Crystal & Space group & Case & Functional & net unpaired spin on all carbon atoms combined [electrons] & net unpaired spin on all hydrogen atoms combined [electrons] \\
\hline
C & Fd-3m & complex of a carbon vacancy and a hydrogen interstitial defect, -1 charge state, spin-1, near-C_3v symmetry & DD-PBE0 on HSE06 geometries & 1.91 & 0.09 \\